Calculated properties

FePdMn2N (P4/mmm); PBEsol; density of states within about 0.2 eV of the Fermi level 1.048 states/eV per atom; spin polarisation near the Fermi level -11.22 %; largest spin moment on one atom 2.755 μB
Hf2Zr2Se7Te (Cm); rVV10; density of states within about 0.4 eV of the Fermi level 0.181 states/eV per atom
MoNi3 (Pmmn, no. 59); LDA (VWN); density of states within about 0.2 eV of the Fermi level 0.778 states/eV per atom
CaBi2SnO6 (P-6m2, no. 187); HSE06; computed smallest direct gap 2.233 eV
Mn13Co2 (C2/m, no. 12), 2.5 GPa; PBEsol (remark: doubtful); volume 10.3 Å³ per atom
Ti6NiBi2 (P-62m, no. 189); PBEsol; lattice constant a 7.304 Å; lattice constant c 3.472 Å; density 7.907 g/cm³; mean distance to the nearest neighbour 2.641 Å
Ta2Al (I4/mmm, no. 139); r²SCAN; energy of formation -0.15 eV per atom [experiment: Ta2Al (P42/mnm): formation enthalpy = -34.2 kJ/mol (298 K, Knudsen effusion mass spectrometry)]
Ni2AuZn (P4/mmm, no. 123), 7.5 GPa; HSE06 (remark: doubtful: the cell isn't fully relaxed); net moment 0.21 μB per atom